| Compound | Space group | System | Functional | Remark | Result |
|---|---|---|---|---|---|
| the reaction HCl* → Cl* + H* on Ni/Si-terminated NiSi(010) (axes b < a < c) | - | - | rev-vdW-DF2 | not checked against measurements | reaction energy (each species adsorbed separately) -1.55 eV |
| gaseous Zr(OEt)2 | - | name: diethoxozirconium | B2GP-PLYP-D3(BJ)//ωB97X-D3(BJ) | not checked against measurements | anion vertical detachment energy 0.69 eV |
| reaction Ru(C6H6)(tmm)* → Ru(C6H6)* + tmm* on Ru(0001) | - | tmm: trimethylenemethane | RPBE//rev-vdW-DF2 | this method puts whole depositions too far uphill | reaction energy (each species adsorbed separately) -2.55 eV |
| amorphous Al2O3 with 7.2 F/nm² | - | ligand transfer F* + SiCl4 → Cl* + SiFCl3, which hands Cl to a top Al atom (originally bonded to 2 O and 2 F), surface unit cell of 1.11 nm² | r2SCAN+rVV10 | not checked against measurements; one patch of a glass that a learned potential made; the surface is metastable, as it has a lower form | adsorption energy before reaction (negative if bound) -0.53 eV; reaction energy (from the separated reactants to the separated products) -0.31 eV; reaction energy (from the separated reactants to the adsorbed products, before desorption) -0.66 eV; desorption energy of the gaseous product 0.35 eV |
| Ga2O3 with an amorphous structure | - | Ga atom (bonded to 4 O; 2.63 Å from the defect) at an O vacancy holding two H (charge +2; as one H on metal and a hydroxyl; the missing O was bonded to 4 Ga; nearest metals Ga at 1.8 Å, Ga at 2.1 Å, Ga at 2.2 Å, Ga at 2.4 Å and Ga at 3.3 Å) | HSE06 on r2SCAN geometries | such values missed their lab check; a learned potential made the glass | quadrupole coupling C_Q of ⁷¹Ga 39.7 MHz |
| a-SiO2 surface at a coverage of 4.1 OH/nm² | - | band of the bend of CH bonded to two C and Hf (mixed with the C-C stretch of CH bonded to two C and Hf; the 2nd highest in wavenumber of 5 such; 2 modes per cell) at the reacting site before the step O-H* + O-Hf(C5H5)(NMe2)2* → (O)2Hf(C5H5)(NMe2)* + HNMe2 (earlier: HfCp(NMe2)3 binds at O-H and loses NMe2 as HNMe2), 1.5 nm² supercell | r2SCAN+rVV10 | such values missed their lab check in r2SCAN+rVV10; one small patch, and a learned potential made the glass | harmonic wavenumber of the band's lowest mode 1084 cm-1; harmonic wavenumber of the band's highest mode 1088 cm-1 |
| gas-phase reaction ZrCl3(NHMe) → ZrCl3 + NHMe | - | - | a collision-limit estimate on PBE0-D3(BJ) | not checked against measurements | log10 of an upper bound on the high-pressure rate constant in s⁻¹ (200 °C) -23.7; log10 of an upper bound on the high-pressure rate constant in s⁻¹ (300 °C) -16.3; log10 of an upper bound on the high-pressure rate constant in s⁻¹ (400 °C) -11.2 |
| initially bare Si0.5Ge0.5(100), with buckled dimers (p(2×2)), after adsorbing 6.5 F per nm² | - | removal of one surface atom as SiF4(g), surface unit cell of 1.23 nm² | rev-vdW-DF2//r2SCAN+rVV10 | not checked against measurements; a rebuilt layer, which a real surface needn't reach; an upper bound; one random arrangement of the alloy | removal energy (at the easiest site found, with any ligands taken from the surface) 1.28 eV |
| diamond cubic Si | Fd-3m | S on Si's site next to Zn on Si's site, charge 0, atom: Si with 1 S at 2.34 Å and 3 Si at 2.35 to 2.37 Å, 2.3 Å from the defect | r2SCAN ΔSCF | such values missed their lab check; one k-point can split like atoms by about 0.3 eV; the frozen core may make Si's shifts 10 to 20% too large | core-level Si 2p binding-energy shift (relative to the perfect crystal) 1.02 eV; initial-state part of the Si 2p shift (relative to the perfect crystal) 1.05 eV; final-state (screening) part of the Si 2p shift (relative to the perfect crystal) -0.03 eV |
| copper dialuminide | I4/mcm | free-standing [110] NW (diameter 0.8 nm), wire stoichiometry Al20Cu10, 30 atoms in the 1D unit cell | PBEsol on rescaled r2SCAN geometries | not checked against measurements | excess energy over the bulk crystal (0 K) 0.674 eV/atom; excess energy per nominal surface area (0 K) 1.51 J/m² |
| Rh substitutional at the Mo site of freestanding single-layer 2H-MoS2 | - | - | rev-vdW-DF2 | such values missed their lab check | transition level above valence band (+2/+1) -0.45 eV; transition level below conduction band (+2/+1) 2.18 eV; transition level relative to the vacuum level (+2/+1) -6.61 eV; transition level above valence band (+1/0) 0.60 eV; transition level below conduction band (+1/0) 1.13 eV; transition level relative to the vacuum level (+1/0) -5.56 eV |
| interstitial molecular O2 in amorphous In-Ga-Zn-O with In:Ga:Zn of 1:1:2 | - | site next to a void, relaxing at q = 0 to triplet O2 with one O–Zn bond of 2.46 Å and no metal bond on the other O | HISS | a learned potential made the glass; not checked against measurements, and a related check on crystals missed; one site in one model | effective correlation energy U 0.14 eV |
| amorphous MoO3 with 4.1 OH per nm² (a model of molybdenum's native oxide) | - | reaction [C4H9O3P]H* + HfCl4 → [C4H9O3P]HfCl3* + HCl at a full inhibitor layer of butylphosphonic acid (bound by BuPO3H2 + OH* → PC4H10O3* + H2O; 3.4 per nm²), less one molecule per cell,, 1.46 nm² cell | optB88-vdW//r2SCAN+rVV10 | not checked against measurements; a structure isn't fully relaxed; one patch of a glass that a learned potential made; the reference layer relaxed to a lower form | reaction energy (from the separated reactants to the separated products) -1.17 eV |
| tetragonal (P42/nmc) HfO2 co-doped with La on 3.12% and Al on 3.12% of the cation sites, with compensating vacancies on 1.56% of the O sites | - | fully relaxed, single Hf30LaAlO63 SQS | LDA | the same calculation in r2SCAN+rVV10 missed its lab check; the tetragonal cell is distorted, and is tetragonal only on average | mean static permittivity (at fixed strain) 27.4; lowest principal static permittivity (at fixed strain) 24.0; middle principal static permittivity (at fixed strain) 25.9; highest principal static permittivity (at fixed strain) 32.1 |
| gaseous Ta(OMe) | - | name: methoxotantalum | B2GP-PLYP-D3(BJ)//ωB97X-D3(BJ) | the singlet is spin-contaminated, so the true gap is probably about twice this; spin-contaminated | electronic energy of the singlet relative to the triplet 0.24 eV |
| [Zn(C2H2N3)(H2O)5]⁺(aq) | - | octahedral, singlet, ligand bound by 1 ring N; ligand, in any protonation state: 1,2,3-triazole | B3LYP-D4/C-PCM with no outer waters | - | bond length from Zn to the ligand's ring N 2.046 Å; shortest bond length from Zn to water 2.106 Å; longest bond length from Zn to water 2.185 Å |
| anti-CdI2-type dititanium monoxide | - | - | RPBE + Boltzmann transport with electron-phonon scattering | the same calculation in r2SCAN missed its lab check | phonon-limited resistivity at 295 K (along a) 33.1 μΩ cm; phonon-limited resistivity at 295 K (along c) 14.1 μΩ cm; phonon-limited resistivity at 295 K (from the conductivity's mean over directions) 22.8 μΩ cm; electron mean free path at 295 K, as ρλ over the phonon-limited resistivity 7.07 nm |
| BHOC(CH3)(CHC(CH3)(O))* → acac* + BH* on Cu(111) | - | acac: acetylacetonate | harmonic transition-state theory on RPBE//rev-vdW-DF2 | - | log10 of the forward rate constant in s⁻¹ (200 °C) 2.3; log10 of the forward rate constant in s⁻¹ (300 °C) 4.2; log10 of the forward rate constant in s⁻¹ (400 °C) 5.5; log10 of the backward rate constant in s⁻¹ (300 °C, per site at unit coverages) 9.7 |
| boron nitride | F-43m | Cd_B at the ISF on the (111) plane, defect charge of -1 | r2SCAN | not checked against measurements | segregation energy (on the site nearest the fault plane, negative if bound, from the side of the polar fault on which the guest's energy is lower) -0.560 eV |
| H⁺ elimination from CH3⁺ in vacuum to yield CH2 | - | - | ωB97M-V//ωB97X-D3(BJ) | not checked against measurements | dissociation energy at 0 K 8.43 eV |
| one Cu atom on free-standing pristine monolayer 1T-TiS2 | - | - | rev-vdW-DF2 on r2SCAN+rVV10 geometries | the same calculation in r2SCAN+rVV10 missed its lab check | binding energy (at its deepest site, against the free atom, positive if bound) 3.11 eV; energy relative to the free atom (at the transition state for passing through) -1.12 eV |
| reaction [AsCl(OH)2] + Cl⁻ + H⁺ ⇌ [AsCl2(OH)] + H2O in aqueous solution | - | - | PBE0-D3(BJ)/SMD//B3LYP-D4 with 12 explicit outer waters | not checked against measurements, and ωB97M-V/SMD's mean absolute error on binding constants is 1.8 log units | log10 of the equilibrium constant at 25 °C -6.3 |
| the reaction Ir(Me-amd)(CO)2* → Ir(Me-amd)(CO)* + CO* on Si-terminated IrSi(011) (axes b < a < c) | - | Me-amd: N,N'-dimethylacetamidinate | r2SCAN+rVV10//rev-vdW-DF2 | the same calculation in rev-vdW-DF2 missed its lab check | activation barrier from the adsorbed reactant 0.79 eV; energy of the transition state relative to the gas-phase reactant -3.36 eV |
| gas-phase dissociative ionization e⁻ + W(SiMe3)F5 → W(SiMe3)F4⁺ + F + 2 e⁻ | - | - | r2SCAN-D4//ωB97X-D3(BJ) | not checked against measurements; a ground state's spin is unsure | thermochemical threshold energy at 0 K 12.04 eV |
| dissociation of adsorbed SiF2CH3 into adsorbed SiFCH3 and F on Ir(111) | - | - | optB88-vdW//rev-vdW-DF2 | the same calculation in rev-vdW-DF2 missed its lab check | activation barrier from the adsorbed reactant 1.46 eV |
| boron monophosphide | F-43m | Frank partial at the edge of a vacancy-type faulted loop, b = 1/3⟨111⟩, ξ = ⟨110⟩, SF plane (111), best core geometry from the search, dipole configuration under periodic boundary conditions, core spacing 13 Å | dielectric-dependent r2SCAN hybrid on r2SCAN geometries | the same calculation in HSE06 missed its lab check | highest filled level above the bulk valence band (over both cores, with a bulk gap of 2.0 eV) 0.35 eV; lowest empty level above the bulk valence band (over both cores, with a bulk gap of 2.0 eV) 1.52 eV |
| the reaction Ti(CH3)2* + H* → Ti(CH3)* + CH4* on Si-terminated TiSi(210) (axes b < c < a) | - | - | rev-vdW-DF2 | this method missed its lab check; the saddle is only one stage's, and another may be higher; a lower minimum lies just before the saddle; DFT didn't follow the whole path | activation barrier from the separately adsorbed reactants 0.70 eV |
| monoclinic zirconium(IV) oxide | - | Rh dopant on a Zr site, defect charge of -1 | r2SCAN | such values missed their lab check | initial-state O 1s binding-energy shift from the perfect crystal (one atom 2.0 Å from the defect's centre, the lower in value of 2 sorts there) 0.14 eV; initial-state O 1s binding-energy shift from the perfect crystal (one atom 2.0 Å from the defect's centre, the higher in value of 2 sorts there) 0.34 eV; initial-state O 1s binding-energy shift from the perfect crystal (one atom 2.1 Å from the defect's centre, the lower in value of 2 sorts there) -0.11 eV; initial-state O 1s binding-energy shift from the perfect crystal (one atom 2.1 Å from the defect's centre, the higher in value of 2 sorts there) 0.13 eV; initial-state O 1s binding-energy shift from the perfect crystal (one atom 2.2 Å from the defect's centre, the lower in value of 2 sorts there) -0.29 eV; initial-state O 1s binding-energy shift from the perfect crystal (one atom 2.2 Å from the defect's centre, the higher in value of 2 sorts there) -0.17 eV |
| TiN | Fm-3m | Cl trapped at a vacancy of N, Cl next to 6 Ti and 12 N, including the vacancy's formation, Cl taken from HCl with release of H2, removed N referred to the pure element | PBEsol on rescaled r2SCAN geometries | not checked against measurements | solution energy (without zero-point energy) 5.24 eV; solution energy (with zero-point energy from r2SCAN) 5.26 eV |
| hydroxylated anatase TiO2(001) with 4.7 terminal OH/nm² after adsorption of 6.2 HCl/nm² | - | removal of one surface atom as H2O(g), surface unit cell of 1.28 nm² | rev-vdW-DF2//r2SCAN+rVV10 | not checked against measurements; an upper bound | removal energy (at the easiest site found, with any ligands taken from the surface) 0.63 eV |
| dissociation of adsorbed CH3CO into adsorbed CH2CO and H on Rh(111) | - | - | harmonic transition-state theory on RPBE//rev-vdW-DF2 | - | log10 of the forward rate constant in s⁻¹ (200 °C) 2.9; log10 of the forward rate constant in s⁻¹ (300 °C) 4.5; log10 of the forward rate constant in s⁻¹ (400 °C) 5.6; log10 of the backward rate constant in s⁻¹ (300 °C, per site at unit coverages) 8.1 |
| HfSiO4 | I41/amd | vacancy of Si next to interstitial H, charge -3, C1 but nearly Cs symmetry, atom: the defect's H, with 1 O as neighbours | r2SCAN | - | single-atom (Einstein) wavenumber (stiffest axis, with all other atoms held) 3330 cm-1; single-atom (Einstein) wavenumber (middle axis, with all other atoms held) 1025 cm-1; single-atom (Einstein) wavenumber (softest axis, with all other atoms held) 480 cm-1 |